| Crystal | System | Functional | Remark | Result |
|---|---|---|---|---|
| TiH2 (112)/Gd3Ga5O12 (110) interface | - | r²SCAN+rVV10 with HSE06 band edges | this method failed a lab check: a barrier's change between two metals on one substrate; 4f levels left out | electron Schottky barrier 1.36 eV; hole Schottky barrier 3.84 eV |
| Sc5Si3 on Si (111), with Sb segregation | - | r²SCAN with HSE06 band edges | this method failed its lab check | electron Schottky barrier 0.26 eV; hole Schottky barrier 0.86 eV |
| NiAs2 on Si (001) | - | r²SCAN with HSE06 band edges | this method failed its lab check | electron Schottky barrier 0.56 eV; hole Schottky barrier 0.56 eV |
| ZrW2 on Si(111) | - | r²SCAN with HSE06 band edges | this method failed its lab check | electron Schottky barrier 0.31 eV; hole Schottky barrier 0.81 eV |
| P6/mmm LaGa2(10-12) on P4mm BaTiO3(100) | - | r²SCAN+rVV10 with HSE06 band edges | this method failed a lab check: a barrier's change between two metals on one substrate | electron Schottky barrier 0.06 eV; hole Schottky barrier 3.22 eV |
| ScSi on c-BN (110) | - | r²SCAN with HSE06 band edges | this method failed its lab check | electron Schottky barrier 2.64 eV; hole Schottky barrier 3.14 eV |
| W2B on O-terminated diamond (110) | - | r²SCAN with HSE06 band edges | this method failed its lab check | electron Schottky barrier 3.15 eV; hole Schottky barrier 2.15 eV |
| Pt (111)–BaO (001) interface | - | r²SCAN+rVV10 with HSE06 band edges | - | electron Schottky barrier 2.07 eV |
| film of a-Ba0.6Ga0.4O1.2 on 4H-SiC | - | r²SCAN with hybrid band edges | a learned potential made the glass; this method failed a lab check: barrier for electrons | electron tunneling barrier -0.088 eV |
| Zr (0001)/1L-GaSe contact | - | r²SCAN+rVV10 with HSE06 band edges | the sheet didn't stay whole; this method failed a lab check: a barrier's change between two contacts, against spectra | electron Schottky barrier 1.682 eV; hole Schottky barrier 1.306 eV |
| ErMg (100)/LaRhO3 (100) interface | - | r²SCAN+rVV10 with HSE06 band edges | this method failed a lab check: a barrier's change between two metals on one substrate; 4f levels left out | electron Schottky barrier 0.34 eV; hole Schottky barrier 1.81 eV |
| P63/mmc Ru(0001) on Pnma Sr3SiO(100) | - | r²SCAN+rVV10 with HSE06 band edges | this method failed a lab check: a barrier's change between two metals on one substrate | electron Schottky barrier 0.66 eV; hole Schottky barrier 0.02 eV |
| Ni3Si on Si (110), with Ti segregation | - | r²SCAN with HSE06 band edges | this method failed its lab check | electron Schottky barrier 0.47 eV; hole Schottky barrier 0.65 eV |
| W5Si3 (101)/Ta2O5 (100) interface | - | r²SCAN+rVV10 with HSE06 band edges | this method failed a lab check: a barrier's change between two metals on one substrate | electron Schottky barrier 0.78 eV; hole Schottky barrier 3.90 eV |
| Fm-3m Ca(100) on F-43m NbRuSb(100) | - | r²SCAN+rVV10 with HSE06 band edges | this method failed a lab check: a barrier's change between two metals on one substrate | electron Schottky barrier 0.27 eV; hole Schottky barrier 0.72 eV |
| CuZn (110)–ZrSiO4 (100) interface | - | r²SCAN+rVV10 with HSE06 band edges | - | electron Schottky barrier 1.91 eV |
| CaSi on 6H-SiC (000-1) | - | r²SCAN with HSE06 band edges | this method failed its lab check | electron Schottky barrier 2.12 eV; hole Schottky barrier 0.79 eV |
| TaPt2 on 6H-SiC (000-1) | - | r²SCAN with HSE06 band edges | this method failed its lab check | electron Schottky barrier 1.44 eV; hole Schottky barrier 1.47 eV |
| film of a-Ca0.8Si0.2O1.2 on Si | - | r²SCAN with hybrid band edges | a learned potential made the glass; this method failed its lab check | electron tunneling barrier 1.657 eV; hole tunneling barrier 3.139 eV |
| ErBi on InGaAs2 (001) | - | r²SCAN with HSE06 band edges | this method failed its lab check; 4f levels left out | electron Schottky barrier -0.55 eV; hole Schottky barrier 1.07 eV |
| H as an interstitial at the interface of Pt(001) on GaN(0001) | 1.42×10¹⁴ per cm² | HSE06 | the cell has a built-in field; a lone dopant may differ; an idealized interface; the same calculation in r2SCAN failed its lab check on Si and Ge | electron SBH 2.02 eV; barrier height for hole injection from the contact 1.18 eV |
| V3Si on Si (111), with Ag segregation | - | r²SCAN with HSE06 band edges | this method failed its lab check | electron Schottky barrier 0.33 eV; hole Schottky barrier 0.79 eV |
| SrTl (100)/ZnTe (100) interface | - | r²SCAN+rVV10 with HSE06 band edges | this method failed a lab check: a barrier's change between two metals on one substrate | electron Schottky barrier 0.72 eV; hole Schottky barrier 1.31 eV |
| YPt2 on GaN(0001) | - | r²SCAN with HSE06 band edges | this method failed its lab check | electron Schottky barrier 1.43 eV; hole Schottky barrier 1.72 eV |